[PBEsol] cubic BeAu [Pm3̄m]: density of states within about 0.2 eV of the Fermi level = 0.233 states/eV per atom, mean Fermi velocity = 13.18 10⁵ m/s, shear modulus (Hill average) = 53.76 GPa, Young's modulus (Hill average) = 145.7 GPa, elastic constant C11 = 219.3 GPa, elastic constant C12 = 141.8 GPa